Calculated properties

| crystal | symmetry | case | theory | calculated VBM–CBM gap [eV] |
|---|---|---|---|---|
| Hf2S3Se | - | ultrathin sheet, +1.5% uniaxial strain in its plane, at right angles to a shortest lattice vector | HSE06@PBE | 1.8 |
| Ti2SnMoS8 | C2/m, #12 | +3.6% shear strain between [010] and [100] | GFN1-xTB (tight binding) | 0.0 |
| Ga2AlAsSb2 | Imm2, #44 | -3% biaxial strain in the (001) plane | PBE0@PBE | 1.6 |
| TaPtS2Se2 | P-3m1, #164 | +1% biaxial strain in the (0001) plane | DFT-LDA | 0.0 |
| Hf2Zr3S10 | R-3m, #166 | - | DFT (PBE) | 0.0 |
| GeSi2N4 | P2_1/m, #11 | +2.4% uniaxial strain along [001] | PBE0@PBE | 5.5 |
| In2GaAs3 | Imm2, #44 | +2% biaxial strain in the (001) plane, other dimensions held | PBE+D3(BJ) | 0.0 |
| Al2PAs | P-4m2 | - | PBE0 | 2.6 |